Simulation summary

derived from G0W0@HSE06 predicts that SrZn2As2 (space group P-3m1) (start: HSE06) has a widening of HSE06's gap by G0W0 of 0.36 eV.
derived from G0W0@HSE06 gives K2PdClF3 (space group Amm2) a widening of HSE06's gap by G0W0 of 2.13 eV.